Computed values

Calculations on Pt7Ni4 (P-1) with PBEsol+DMFT yield a highest long-lived on-site d-electron moment in the paramagnetic (PM) phase of 0.434 μB, a maximum equal-time d-shell moment of 1.062 μB and an effective mass enhancement of 1.677. Calculations on NiSi2P3 (Cm) (Cm order) with PBEsol+DMFT yield a highest long-lived on-site d-electron moment in the paramagnetic (PM) phase of 0.087 μB, a maximum equal-time d-shell moment of 0.986 μB and an effective mass enhancement of 1.186. With PBEsol+DMFT, we obtain for Ag6Rh (I4/mmm, No. 139) a highest long-lived on-site d-electron moment in the paramagnetic (PM) phase of 0.302 μB, a maximum equal-time d-shell moment of 1.222 μB and an effective mass enhancement of 1.290. With PBEsol+DMFT, we obtain for Mn4PAs3 (Pm) (+1.2% uniaxial strain along [001]) a highest long-lived on-site d-electron moment in the paramagnetic (PM) phase of 1.470 μB, a maximum equal-time d-shell moment of 2.338 μB and an effective mass enhancement of 2.971. Calculations on Se8TiW3 (P-6m2, No. 187) with PBEsol+DMFT yield a highest long-lived on-site d-electron moment in the paramagnetic (PM) phase of 0.055 μB, a maximum equal-time d-shell moment of 1.496 μB and an effective mass enhancement of 1.069. Calculations on InRu2Ta (Fm-3m, No. 225) (+6.75% shear deformation between [110] and [001]) with PBEsol+DMFT yield a highest long-lived on-site d-electron moment in the paramagnetic (PM) phase of 0.045 μB, a maximum equal-time d-shell moment of 1.459 μB and an effective mass enhancement of 1.139. With PBEsol+DMFT, we obtain for Mn4Pt2CuAg (C222) a highest long-lived on-site d-electron moment in the paramagnetic (PM) phase of 3.842 μB and a maximum equal-time d-shell moment of 3.946 μB. With PBEsol+DMFT, we obtain for MnNi5Ag6 (Immm) a highest long-lived on-site d-electron moment in the paramagnetic (PM) phase of 3.831 μB and a maximum equal-time d-shell moment of 3.921 μB. With PBEsol+DMFT, we obtain for CoPd2Sn (F-43m, No. 216) a highest long-lived on-site d-electron moment in the paramagnetic (PM) phase of 1.446 μB, a maximum equal-time d-shell moment of 1.782 μB and an effective mass enhancement of 5.446. Calculations on CoMn6Ni (P-6m2, No. 187) with PBEsol+DMFT yield a highest long-lived on-site d-electron moment in the paramagnetic (PM) phase of 0.573 μB, a maximum equal-time d-shell moment of 2.132 μB and an effective mass enhancement of 1.605. With PBEsol+DMFT, we obtain for Al12Cr (Im-3, No. 204) a highest long-lived on-site d-electron moment in the paramagnetic (PM) phase of 0.334 μB, a maximum equal-time d-shell moment of 1.983 μB and an effective mass enhancement of 1.087. With PBEsol+DMFT, we obtain for Cr8InGa (P4/m) (+1.5% shear strain between [110] and [001]) a highest long-lived on-site d-electron moment in the paramagnetic (PM) phase of 0.227 μB, a maximum equal-time d-shell moment of 2.017 μB and an effective mass enhancement of 1.338. Calculations on L12 Fe3Ga (Pm-3m, No. 221) (ε = +2% along [110], all other strain components zero) with PBEsol+DMFT yield a highest long-lived on-site d-electron moment in the paramagnetic (PM) phase of 1.880 μB and a maximum equal-time d-shell moment of 2.376 μB. With PBEsol+DMFT, we obtain for NbB2 (R-3m) (on the lattice of MoB2) a highest long-lived on-site d-electron moment in the paramagnetic (PM) phase of 0.057 μB, a maximum equal-time d-shell moment of 1.675 μB and an effective mass enhancement of 1.055. With PBEsol+DMFT, we obtain for CS2TaV (P3m1, No. 156) a highest long-lived on-site d-electron moment in the paramagnetic (PM) phase of 0.089 μB, a maximum equal-time d-shell moment of 1.764 μB and an effective mass enhancement of 1.119. Calculations on Fe15Mn (Pm-3m, No. 221) with PBEsol+DMFT yield a highest long-lived on-site d-electron moment in the paramagnetic (PM) phase of 3.063 μB and a maximum equal-time d-shell moment of 3.366 μB. With PBEsol+DMFT, we obtain for C54 Al2Ru a highest long-lived on-site d-electron moment in the paramagnetic (PM) phase of 0.023 μB and a maximum equal-time d-shell moment of 1.400 μB. Calculations on IrNi7 (Fm-3m, No. 225) with PBEsol+DMFT yield a highest long-lived on-site d-electron moment in the paramagnetic (PM) phase of 0.455 μB, a maximum equal-time d-shell moment of 1.049 μB and an effective mass enhancement of 1.974. With PBEsol+DMFT, we obtain for Fe6In2Pb3Sn (Imm2, No. 44) (pressure: 6 GPa) (remark: not the ground state) a highest long-lived on-site d-electron moment in the paramagnetic (PM) phase of 1.735 μB, a maximum equal-time d-shell moment of 2.278 μB and an effective mass enhancement of 4.591. With PBEsol+DMFT, we obtain for AlCo3Ru3 (R3m, No. 160) (-2.4% strain applied along the [0001] axis) (remark: not the ground state) a highest long-lived on-site d-electron moment in the paramagnetic (PM) phase of 0.780 μB, a maximum equal-time d-shell moment of 1.642 μB and an effective mass enhancement of 1.833. Calculations on InMn2Pt (F-43m, No. 216) (fixed Mn2CoIn cell) with PBEsol+DMFT yield a highest long-lived on-site d-electron moment in the paramagnetic (PM) phase of 3.280 μB and a maximum equal-time d-shell moment of 3.489 μB. With PBEsol+DMFT, we obtain for GePt2V (I4/mmm, No. 139) (remark: not the ground state) a highest long-lived on-site d-electron moment in the paramagnetic (PM) phase of 1.420 μB and a maximum equal-time d-shell moment of 2.233 μB. With PBEsol+DMFT, we obtain for Al4CuRu2 (R-3m, No. 166) a highest long-lived on-site d-electron moment in the paramagnetic (PM) phase of 0.037 μB, a maximum equal-time d-shell moment of 1.363 μB and an effective mass enhancement of 1.075. With PBEsol+DMFT, we obtain for CuIr4Ni (P3m1, No. 156) a highest long-lived on-site d-electron moment in the paramagnetic (PM) phase of 0.215 μB, a maximum equal-time d-shell moment of 1.065 μB and an effective mass enhancement of 1.175. Calculations on Al3Ti2Zn3 (Pmmm, No. 47) with PBEsol+DMFT yield a highest long-lived on-site d-electron moment in the paramagnetic (PM) phase of 0.159 μB, a maximum equal-time d-shell moment of 1.699 μB and an effective mass enhancement of 1.151. Calculations on LuNOV (P4/mmm, No. 123) (+4.5% (001) biaxial strain) with PBEsol+DMFT yield a highest long-lived on-site d-electron moment in the paramagnetic (PM) phase of 2.835 μB and a maximum equal-time d-shell moment of 2.933 μB. With PBEsol+DMFT, we obtain for MoS5SeSn2 (P3m1, No. 156) a highest long-lived on-site d-electron moment in the paramagnetic (PM) phase of 0.373 μB, a maximum equal-time d-shell moment of 1.917 μB and an effective mass enhancement of 1.336. Calculations on bcc ruthenium with PBEsol+DMFT yield a highest long-lived on-site d-electron moment in the paramagnetic (PM) phase of 0.379 μB, a maximum equal-time d-shell moment of 1.648 μB and an effective mass enhancement of 1.462. Calculations on Al2CoPt2 (I4/mmm, No. 139) with PBEsol+DMFT yield a highest long-lived on-site d-electron moment in the paramagnetic (PM) phase of 1.605 μB, a maximum equal-time d-shell moment of 1.849 μB and an effective mass enhancement of 5.728. Calculations on V6NO (R-3) with PBEsol+DMFT yield a highest long-lived on-site d-electron moment in the paramagnetic (PM) phase of 0.246 μB, a maximum equal-time d-shell moment of 1.874 μB and an effective mass enhancement of 1.359. Calculations on MnRhNiAl (Pmmm) (on the lattice of MnRhNiGa) with PBEsol+DMFT yield a highest long-lived on-site d-electron moment in the paramagnetic (PM) phase of 3.644 μB and a maximum equal-time d-shell moment of 3.784 μB. Calculations on OV6 (P-31m, No. 162) (fixed Ti6O cell) with PBEsol+DMFT yield a highest long-lived on-site d-electron moment in the paramagnetic (PM) phase of 0.863 μB, a maximum equal-time d-shell moment of 2.190 μB and an effective mass enhancement of 1.926.